Formula	Space group	System	Functional	Remark	Result
2H-WSe2 (P63/mmc) with P on 2.08% of the Se sites (6.7×10²⁰ cm⁻³)	-	bulk layered crystal, periodic array of neutral dopants, at the undoped r2SCAN+rVV10 lattice, no spin-orbit coupling	LAK on r2SCAN+rVV10 geometries	not checked against measurements	Fermi level penetration into the valence band (rigid bands of the pure host, same hole density) 0.300 eV; DOS(EF) of the pristine host under equivalent rigid-band hole doping 5.2e+21 per eV per cm³
monoclinic ZrO₂	-	defect pair of titanium replacing zirconium and germanium replacing zirconium, charge +1, spin 1/2, about C1 symmetry, nucleus: O with 1 Ti at 1.91 Å and 2 Zr at 2.11 to 2.14 Å, 2.57 Å from the atom with the most spin	HSE	a lower, rearranged state exists	integrated p spin density inside the atomic PAW sphere 0.015 electrons
β-Si₃N₄(0001) covered with NH₂ (6.0 nm⁻²) and NH (6.0 nm⁻²)	-	band of the wag of NH2 bonded to Hf and Si (one mode per cell) at the reacting site after the step N-Hf(NH2)(NEtMe)2* + NH3 → N-Hf(NH2)2(NEtMe)* + HNEtMe (earlier: Hf(NEtMe)4 binds at N-H and loses NEtMe as HNEtMe, then NH3 replaces the grafted group's NEtMe with NH2, releasing HNEtMe), simulation cell of 1.5 nm²	GGA-PBEsol	not checked against measurements; the product may have lower forms	surface-normal component of the infrared intensity per cell 48 km/mol
wurtzite GaN	P63mc	As on N's site next to Mn on Ga's site, charge +1, spin 3/2, about Cs symmetry, nucleus: Ga with 4 N at 1.91 to 1.97 Å, 2.84 Å from the atom with the most spin, mean of 2 alike	HSE	the isotropic part lacks core polarization	⁶⁹Ga A-tensor eigenvalue of least magnitude 11.6 MHz; middle principal value of A(⁶⁹Ga) by magnitude 12.5 MHz; principal value of A(⁶⁹Ga) with the greatest magnitude 14.9 MHz
clean Al(111)	-	ordered monolayer of the phosphonic acid C12H24F3O3P (R-PO(OH)2 → RPO3H* + ½ H2, R = 12,12,12-trifluorododecyl), molecular coverage 3.63 nm⁻², 1 per periodic cell	optB88-vdW on rev-vdW-DF2 geometries	this kind of calculation missed its lab check; such changes were mostly too negative; noisy by about 0.05 eV; a thicker slab binds a little more weakly	change in work function after coating (Δφ) -0.83 eV
a-GaZnO (Ga:Zn = 1:1)	-	O atom (neighbours Ga at 1.83 Å (which has 4 O), Zn at 1.93 Å (4 O), Ga at 2.04 Å (5 O)), pristine structure from quench run 7, 1 eV line broadening, absolute energy scale set by the measured peak of ZnO	LAK with a full core hole on r2SCAN geometries	such values missed their lab check; a learned potential made the glass	leading-edge position of the O K-edge XAS at σ_abs = 0.25 Mb 532.14 eV; centre of gravity of the oxygen K-edge X-ray absorption spectrum over 528–548 eV 538.66 eV; energy of the 1st of 2 peaks in the oxygen K-edge X-ray absorption spectrum 534.0 eV; photon energy of O K-edge absorption peak 2 of 2 541.3 eV
RhAl	Pm-3m	rhodium diffusion via vacancies, diffusion of a constituent element	r²SCAN	not checked against measurements; activation energies built on it missed their lab check	migration energy for three-dimensional diffusion 3.57 eV
a-GaZnO (Ga:Zn = 2:1)	-	Zn atom (bonded to 4 O; 3.34 Å from the defect) at an O vacancy (charge 0; the missing O was bonded to 2 Ga and 1 Zn; nearest metals Ga at 1.4 Å, Zn at 1.7 Å, Ga at 1.8 Å, Zn at 3.3 Å and Ga at 3.5 Å)	HSE06 on r2SCAN geometries	such values missed their lab check; a learned potential made the glass	zinc-67 quadrupolar coupling C_Q 24.6 MHz
In₂S₃ bilayer of the α-In₂Se₃ type, fourfold side down over fourfold side up, going from AcBbA BcCaB to AcBbA CaAbC stacking by sliding	-	-2% in-plane biaxial strain, sites labeled bottom to top, uppercase for anions and lowercase for cations	optB86b-vdW	not checked against measurements	2D elastic stiffness constant C11 of the monolayer 86.3 N/m; 2D elastic stiffness constant C12 of the monolayer 37.5 N/m
MoBr₄_ads + H_ads → MoBr₃_ads + HBr_ads on Mo₂N(001) (β phase, Mo/N-terminated)	-	-	harmonic transition-state theory on r2SCAN+rVV10//rev-vdW-DF2	the same calculation in rev-vdW-DF2 missed its lab check on barriers; may include the slab's own magnetism; the program warned about an electronic state; close to its periodic image, so may depend on the cell's size; a much lower path may exist; the path's real top is probably higher; probably too high; only an estimate, as no saddle converged; a reactant or product has no intact minimum	base-10 logarithm of the per-site forward rate constant in s⁻¹ at 200 °C and unit coverages -18.5; base-10 logarithm of the per-site forward rate constant in s⁻¹ at 300 °C and unit coverages -12.6; base-10 logarithm of the per-site forward rate constant in s⁻¹ at 400 °C and unit coverages -8.5
Ga at the Σ17 (410)[001] symmetric tilt grain boundary in fcc Cu	-	one solute atom per 0.79 nm²	GGA-PBEsol	only its sign in r2SCAN was checked against measurements	Rice-Wang strengthening energy per solute atom (positive = strengthening, negative = embrittling), solute left at its as-cleaved site -0.29 eV
a-InZnO (In:Zn = 5:1)	-	O atom (bonded to 3 In and 1 Zn; 3.67 Å from the defect) at an O vacancy holding one H (charge -1; as H on metal; the missing O was bonded to 3 In; nearest metals In at 1.7 Å, In at 2.0 Å, In at 2.3 Å, In at 2.9 Å and Zn at 3.4 Å)	r²SCAN	not checked against measurements; a learned potential made the glass; the structure isn't a minimum in HSE06; it may ionize in a larger cell; metals trap two of the electrons, and in HSE06 such forms are almost never as stable as charge +1; without the cell's charged background, about 0.2 eV higher per unit of positive charge; with the core hole its sign may differ	O 1s binding energy shift without final-state effects, relative to the O average in the defect-free film 0.24 eV; initial-state O 1s core-level shift (CLS) from the same atom's binding energy in the pristine structure 0.20 eV
substrate-free ZrO₂ film with a thickness of 6 cation layers, cut parallel to the (001) plane of the polar Pca21 crystal	-	P ∥ c, 1×2 lateral cell, 2 OH⁻ on the positive end and 2 H⁺ on the negative end, 1 Zr replaced by Ce per 53 Å² cell, dopants in the central layers	r2SCAN+rVV10	not checked against measurements	mean effective coordination number (ECoN) of Ce 7.5; average Ce bond length 2.318 Å; average Bader charge of Ce 2.41 e; avg. bond-vector change (far from dopants) 0.08 Å
one Ag adatom at the A step of Pd(111), the step with a square microfacet	-	-	RPBE	the same calculation in r2SCAN+rVV10 missed its lab check on metal adatoms; the slab's magnetism may be an artefact	energy change on adsorbing a free atom at the step's foot (negative if bound) -2.344 eV
a-InZnO (In:Zn = 1:2)	-	O atom (bonded to 2 In and 2 Zn; to 2 In and 3 Zn without the defect; 2.38 Å from the defect) at interstitial H (charge -1; as a hydroxyl; nearest metals Zn at 2.5 Å, Zn at 2.6 Å, Zn at 2.7 Å, Zn at 2.8 Å and Zn at 2.9 Å)	r²SCAN	such values missed their lab check; a learned potential made the glass; it may ionize in a larger cell; metals trap two of the electrons, and in HSE06 such forms are almost never as stable as charge +1; includes a lasting rearrangement of the glass	C_Q(¹⁷O) -3.40 MHz; asymmetry parameter η of the electric field gradient tensor 0.68
TiN/Al₀.₆₇Sc₀.₃₃N/TiN stack in short circuit ((0001)-oriented wurtzite film, Ti-terminated (111) electrodes)	-	8 cation planes thick, ordered alloy with zigzag chains of the rarer cation, rock-salt TiN strained to fit the film, abrupt single-domain model, polarized from bottom to top, with one N moved from the film's outermost layer into the electrode at the bottom interface, one per 55 Å², neutral cell	PBEsol on r2SCAN+rVV10 geometries	not checked against measurements; the electrode is strained by up to 5.6%	net energy of relocating that N atom into the electrode 8.17 eV
zinc-blende InP	-	defect pair of tin replacing indium and a phosphorus-on-indium antisite defect, lowest-energy configuration for each charge state	DD-r2SCAN	-	lowest eigenvalue of the elastic dipole tensor in charge state +1, with the Fermi level at the VBM (positive for lattice expansion) -7.7 eV; middle principal elastic dipole moment at charge +1, Fermi level at VBM (sign convention: positive expands the crystal) -7.5 eV; maximum principal elastic dipole, charge +1, EF − E_VBM = 0 (positive for expansion) 2.4 eV
alpha-Al₂O₃	R-3c	defect pair of hafnium replacing aluminum and fluorine replacing oxygen, lowest-energy configuration for each charge state	HSE	the supercell may bias an open shell's anisotropy; not checked against measurements	lowest eigenvalue of the elastic dipole tensor in charge state +1, with the Fermi level at the VBM (positive for lattice expansion) 12.5 eV; middle principal elastic dipole moment at charge +1, Fermi level at VBM (sign convention: positive expands the crystal) 18.1 eV; maximum principal elastic dipole, charge +1, EF − E_VBM = 0 (positive for expansion) 34.7 eV
otherwise H-covered Si(001)-2×1	-	band of the Si-Si stretch of SiH3 bonded to Si (mixed with the motion of the slab's own bonds; one mode per cell) at the reacting site after the step SiH3Cl(g) → SiH3* + Cl* (at the two atoms of one dimer (bare Si and bare Si)), 2.4 nm² cell	r2SCAN+rVV10	the product may have lower forms	average length of the stretching bonds 2.335 Å; longitudinal Cartesian force constant between the bonded atoms 9.0 eV/Å²; assigned motion's contribution to the vibrational band 72 %
isolated Re adatom on Ag(111)	-	-	GGA-PBEsol	the same calculation in r2SCAN+rVV10 missed its lab check on barriers	lowest-barrier direction's hop activation energy 0.048 eV
fragmentation of surface-bound Ni(cyclo[CCHCHCHCH])(CH₂CHCH₂) into Ni(CH₂CHCH₂) and cyclo[CCHCHCHCH] adsorbates on aluminum-terminated Ni₂Al₃(10-11)	-	-	optB88-vdW//rev-vdW-DF2	this method puts whole depositions too far uphill; an adsorbate's ring lies on the surface, and has nearly left its metal	surface reaction energy ΔE, each adsorbate in its own cell -0.30 eV
clean TiN(100) slab	-	surface Ti atom (bonded to 5 N, and to Zn of the adsorbate; 0.1 Å below the adsorbate-free surface's top heavy atom) beside the adsorbed product of the step ZnEt* → Zn* + Et* (earlier: ZnEt2 dissociates at its bond to Et), adsorbed at a surface density of 0.86 × 10¹⁴ per cm²	r2SCAN ΔSCF on r2SCAN+rVV10 geometries	its lab check passed, but had no case like this; its calibration, in a metal, may not carry over; the product may have lower forms	binding energy of the Ti 2p3/2 photoemission line (zero at the Fermi level, calibrated using one measured line) 454.78 eV
RuTi	Pm-3m	V_Ru–C complex, C coordinated by 1 Ru and 4 Ti	r²SCAN	rough, from a coarse k-mesh	trace of the relaxation volume tensor 1.2 Å^3
the reaction SiH3Cl* → SiH2Cl* + H* on Ni/Si-terminated NiSi(111) precovered with 1.3 iPr-amd per nm²	-	1.54 nm² cell, iPr-amd: N,N'-diisopropylacetamidinate	harmonic transition-state theory on r2SCAN+rVV10//rev-vdW-DF2	the same calculation in rev-vdW-DF2 missed its lab check on clean surfaces' barriers; getting through the layer probably has a higher barrier; no saddle, as the path falls straight to the products	base-10 logarithm of the per-site reverse rate constant in s⁻¹ at 300 °C and unit coverages 2.1; log10(reaction probability per collision from the gas) at 300 °C, site blocking by the layer ignored -0.1
the reaction HCHO* → CH2* + O* on N-terminated ε-TaN(10-11)	-	-	r2SCAN+rVV10//rev-vdW-DF2	the same calculation in rev-vdW-DF2 missed its lab check	activation energy from the adsorbed reactant 0.89 eV; Ea,app (from the gas-phase reactant) -2.66 eV
F-43m ZnSe host with lithium incorporated at 1.56% of the zinc lattice positions (3.4×10²⁰ cm⁻³)	-	periodic neutral impurities, r2SCAN lattice of the undoped host, spin-orbit coupling neglected	TASK on r2SCAN geometries	not checked against measurements	Fermi level penetration into the valence band (rigid bands of the pure host, same hole density) 0.092 eV; DOS(EF) of the pristine host under equivalent rigid-band hole doping 5.7e+21 per eV per cm³
N at the coincidence interface of Mo(110) with two sheets of graphene	-	a single solute atom per 1.12 nm², 16:22 in-plane cell ratio, misoriented by 6.2°, graphene strained -0.1%/-2.6%	rev-vdW-DF2	not checked against measurements; an idealized interface, with no sites tried inside the graphene	impurity segregation energy at the preferred site with respect to an interstitial position in bulk Mo (negative = exothermic) -1.52 eV
gaseous Sc(OMe)3	-	name: trimethoxoscandium	binary-encounter-Bethe (BEB) theory on G0W0 levels//ωB97X-D3(BJ)	not checked against measurements	total EI cross section (10 eV) 0.0259 Å²; total EI cross section (12 eV) 0.974 Å²; total EI cross section (15 eV) 2.61 Å²; total EI cross section (20 eV) 6.68 Å²; total EI cross section (30 eV) 12.4 Å²; total EI cross section (50 eV) 17.4 Å²
saddle-point configuration for an inward B hop at the Al-terminated Al₃Ti(110) surface	-	between the most stable adsorbed and absorbed (≤ 2.15 Å deep) states of B, at 1.4 atoms/nm²	rev-vdW-DF2	the highest saddle may be that of a move along the surface	perpendicular height of boron measured from the outermost atoms of the clean surface 0.36 Å; d_min(B–Ti) 2.08 Å; d_min(B–Al) 2.08 Å; QTAIM charge of B -1.95 e
surface-bound MoOI₃ on silicon-terminated Mo₅Si₃(110)	-	-	r2SCAN+rVV10//rev-vdW-DF2	the same calculation in rev-vdW-DF2 missed its lab check	adsorbate binding energy (negative = attractive) -4.28 eV; formation energy (reference phases: Mo(s), HI(g), H₂O(g), H₂(g)) -5.10 eV
O interstitial near the amorphous HfO₂/amorphous InGa₃Zn₂O₈ interface	-	0.1 Å from interface 2 on the a-HfO₂ side, q = +2: 1 In + 2 O neighbours, q = -2: 2 Ga + 1 In + 1 Zn neighbours	HISS	one site in one model; a metastable level in HSE06; the defect moves or rebonds away from this site; the same calculation in HSE06 missed its lab check	ε(-1/-2) − E_VBM, a-InGa₃Zn₂O₈ 2.01 eV
ordered Hf₀.₅Zr₀.₅O₂	Pc	defect pair of scandium replacing hafnium and lanthanum replacing zirconium, polar orthorhombic phase, Hf and Zr in alternate (001) planes, charge -1, spin 1/2, about C1 symmetry, nucleus: Sc with 7 O at 2.03 to 2.40 Å, part of the defect, 2.09 Å from the atom with the most spin	HSE	not checked against measurements; this charge is never the stable one; the sign means little, as η is near 1	eQV_zz/h at the ⁴⁵Sc nucleus -6.47 MHz; ηQ 0.93